alpha-Al2O3 (R-3c), Ca on Al's site, charge +2, spin 3/2, about C3 symmetry; DD-PBE0 on HSE06 geometries (remark: the ground state is unsure); total spin-up minus spin-down population of the Al atoms: -0.05 electrons; total spin-up minus spin-down population of the Ca atoms: 0.04 electrons; total spin-up minus spin-down population of the O atoms: 3.01 electrons
AlN, silicon-germanium pair (Si_Al–Ge_Al), +1 charge state, S = 1/2, symmetry close to Cs; r2SCAN on HSE06 geometries (remark: this charge is never the stable one); total spin-up minus spin-down population of the Al atoms: 0.09 electrons; total spin-up minus spin-down population of the Ge atoms: 0.31 electrons; total spin-up minus spin-down population of the N atoms: 0.57 electrons; total spin-up minus spin-down population of the Si atoms: 0.02 electrons